Calculated properties

HSE06 gives interstitial Ni in 4H-SiC (P63mc) (4H polytype, neutral) (remark: from a small supercell, whose images affect the defect strongly) a Ni self-force constant along the softest principal axis of 13.5 eV/Å², an on-site IFC of Ni (intermediate axis) of 13.7 eV/Å² and a maximum principal value of the onsite force-constant tensor Φ_ii of the nickel atom of 13.7 eV/Å².
PBEsol gives interstitial Ni in cubic BAs (F-43m) (neutral) an isotropic on-site force constant of Ni of 3.7 eV/Å².
PBEsol gives Ni_C in cubic diamond (C) (charge -1, 3 unpaired electrons) (remark: its small supercell probably lowers the symmetry; from a small supercell, whose images affect the defect strongly) a Ni self-force constant along the softest principal axis of 35.4 eV/Å², an on-site IFC of Ni (intermediate axis) of 35.4 eV/Å² and a maximum principal value of the onsite force-constant tensor Φ_ii of the nickel atom of 35.6 eV/Å².
HSE06 gives Niᵢ in zinc-blende GaAs (F-43m, No. 216) (neutral) a Ni self-force constant along the softest principal axis of 1.3 eV/Å², an on-site IFC of Ni (intermediate axis) of 4.7 eV/Å² and a maximum principal value of the onsite force-constant tensor Φ_ii of the nickel atom of 4.7 eV/Å².